1. gaseous SiF3(OH), name: trifluoro(hydroxy)silane: CCSD(T)//ωB97X-D3(BJ) (remark: not checked against measurements; the ion is at best metastable) adiabatic electron affinity -0.77 eV, anion vertical detachment energy 1.99 eV
2. gaseous SeO2Cl, name: chlorodioxoselenium: B2GP-PLYP-D3(BJ)//ωB97X-D3(BJ) adiabatic electron affinity 4.54 eV
3. gaseous TaO(OMe)3, name: trimethoxooxotantalum: PBE0-D3(BJ)//ωB97X-D3(BJ) (remark: not checked against measurements; the ion is at best metastable) adiabatic electron affinity -0.27 eV, anion vertical detachment energy 1.35 eV
4. gaseous Li(OAc), name: (acetato)lithium: r2SCAN-D4//ωB97X-D3(BJ) (remark: not checked against measurements; more diffuse functions might bind the anion more) adiabatic electron affinity 0.20 eV, anion vertical detachment energy 0.21 eV
5. gaseous iPr-amd, name: the neutral radical of the N,N'-diisopropylacetamidinato ligand: ωB97M-V//ωB97X-D3(BJ) adiabatic electron affinity 1.90 eV
6. gaseous Sb(SiMe3)3, name: tris(trimethylsilyl)antimony: B2GP-PLYP-D3(BJ)//ωB97X-D3(BJ) (remark: not checked against measurements; the ion is at best metastable) adiabatic electron affinity -0.47 eV, anion vertical detachment energy 0.94 eV
7. gaseous ZrH3, name: zirconium trihydride: CCSD(T)//ωB97X-D3(BJ) (remark: not checked against measurements; a ground state's spin is unsure) adiabatic electron affinity 0.71 eV, anion vertical detachment energy 0.81 eV
8. gaseous C2F, name: fluoroethynyl radical: PBE0-D3(BJ)//ωB97X-D3(BJ) (remark: this method's mean absolute error is over its lab check's limit) adiabatic electron affinity 3.05 eV
9. gaseous C9H12 (SMILES CC1=C(C)C(C)=C(C)[C]1): ωB97M-V//ωB97X-D3(BJ) (remark: not checked against measurements) adiabatic electron affinity 1.32 eV
10. gaseous SiH2(iBu), name: dihydrido(isobutyl)silicon: ωB97M-V//ωB97X-D3(BJ) adiabatic electron affinity 1.31 eV
11. gaseous PH(SiMe3), name: hydrido(trimethylsilyl)phosphorus: ωB97M-V//ωB97X-D3(BJ) (remark: not checked against measurements) adiabatic electron affinity 1.67 eV
12. gaseous CH3SiCl2SiCl2: ωB97M-V//ωB97X-D3(BJ) (remark: not checked against measurements) adiabatic electron affinity 2.97 eV
13. gaseous Si(tBu)Cl2, name: (tert-butyl)dichlorosilicon: CCSD(T)//ωB97X-D3(BJ) adiabatic electron affinity 2.29 eV
14. gaseous Cu(py), name: (pyridine)copper: ωB97M-V//ωB97X-D3(BJ) (remark: not checked against measurements) adiabatic electron affinity (the anion is in loosely held pieces) 0.86 eV
15. gaseous HfCp2(OH), name: bis(cyclopentadienyl)(hydroxo)hafnium: r2SCAN-D4//ωB97X-D3(BJ) (remark: not checked against measurements; more diffuse functions might bind the anion more; the ion is at best metastable) adiabatic electron affinity 0.02 eV, anion vertical detachment energy 0.12 eV
16. gaseous RuOF4, name: tetrafluorooxoruthenium: PBE0-D3(BJ)//ωB97X-D3(BJ) (remark: not checked against measurements; a ground state's spin is unsure) adiabatic electron affinity 4.29 eV, anion vertical detachment energy 4.83 eV